Task: estimate the r2SCAN + one-dimensional multiphonon theory with HSE06 coupling result for the point defect Sr_Ga in monoclinic gallium sesquioxide (at the Ga site with 6 O neighbors (average distance 2.00 Å), spin moment 1 μB in the 0 charge state and 0 μB in the -1 charge state) (remark: the same atoms are lower as another defect; such values missed their lab check badly, and real capture can be far faster).
Answer: electron capture cross section by direct multiphonon emission at 300 K for the defect in charge state 0 8.9e-22 cm²

Q: What does HSE06 + one-dimensional multiphonon theory give for a Ge_Al-V_O pair in alpha-aluminum(III) oxide (spin state with total moment 0 μB for defect charge +3 and 1 μB for defect charge +2, metastable form of the defect at charge +2) (remark: one charge is never the lowest (negative U); the pair isn't bound at some charges; other routes probably dominate; the repulsion is overstated; such values missed their lab check badly, and real capture can be far faster)?
A: The direct MPE hole capture cross section at 300 K (initial charge +2) is 1.7e-24 cm², the direct MPE hole capture cross section at 450 K (initial charge +2) is 2e-23 cm² and the nonradiative hole capture coefficient at 300 K, direct multiphonon emission, for a centre initially in charge state +2 is 1.4e-17 cm³/s.

Q: What does r2SCAN + one-dimensional multiphonon theory with HSE06 coupling give for a Mn_Ga-V_N pair in gallium mononitride (spin state with total moment 4 μB for defect charge +1 and 5 μB for defect charge 0, metastable form of the defect at charge +1) (remark: other routes probably dominate; such values missed their lab check badly, and real capture can be far faster)?
A: The electron capture cross section by direct multiphonon emission at 300 K for the defect in charge state +1 is 1.2e-18 cm².

Q: What does DD-r2SCAN + one-dimensional multiphonon theory with HSE06 coupling give for an As_Si-H_i pair in 4H-carborundum (cubic-like Si lattice site (k), N↑ − N↓ = 1 at charge +1 and 0 at charge 0 (moments in μB), local-minimum but not lowest-energy structure at charge +1) (remark: one charge is never the lowest (negative U); other routes probably dominate; such values missed their lab check badly, and real capture can be far faster)?
A: The electron capture cross section by direct multiphonon emission at 300 K for the defect in charge state +1 is 9.7e-24 cm².

Task: estimate the DD-r2SCAN + one-dimensional multiphonon theory with HSE06 coupling result for Al on Si's site next to interstitial O in diamond cubic Si in Fd-3m (net spin 1 μB at charge 0 and 0 μB at charge -1) (remark: one charge is never the lowest (negative U); from an extrapolated curve; near or past the s-wave limit, so it only shows fast capture; such values missed their lab check badly, and real capture can be far faster).
Answer: direct MPE hole capture cross section at 300 K (initial charge -1) 6.1e-13 cm²

Q: What does DD-r2SCAN + one-dimensional multiphonon theory with HSE06 coupling give for a Si_Ga-V_In pair in indium gallium zinc oxide in P2/m, No. 10 (with an ordered cation distribution, In sublattice site surrounded by 6 O at 2.19 Å on average, net spin moment 2 μB when the charge is +2 and 1 μB when it is +1) (remark: the same atoms are lower as another defect; such values missed their lab check badly, and real capture can be far faster)?
A: The direct MPE hole capture cross section at 300 K (initial charge +1) is 2.1e-18 cm².

Task: estimate the HISS + one-dimensional multiphonon theory with HSE06 coupling result for the point defect Y_Ti in anatase (titanium(IV) oxide) (total magnetic moment 1 μB for q = 0 and 0 μB for q = -1) (remark: the same atoms are lower as another defect; other routes probably dominate; such values missed their lab check badly, and real capture can be far faster).
Answer: electron capture cross section by direct multiphonon emission at 300 K for the defect in charge state 0 7.2e-22 cm²

Q: What does HSE06 + one-dimensional multiphonon theory give for N on O's site in HfZrO4 in Pc (on the O site with 2 Hf + 1 Zr neighbours at a mean 2.11 Å, net spin 1 μB at charge +2 and 0 μB at charge +1, in a metastable form at charge +1) (remark: other routes probably dominate; such values missed their lab check badly, and real capture can be far faster)?
A: The electron capture cross section by direct multiphonon emission at 300 K for the defect in charge state +2 is 1e-24 cm², the electron capture cross section by direct multiphonon emission at 450 K for the defect in charge state +2 is 2.2e-23 cm² and the nonradiative electron capture coefficient at 300 K, direct multiphonon emission, for a center initially in charge state +2 is 8.7e-18 cm³/s.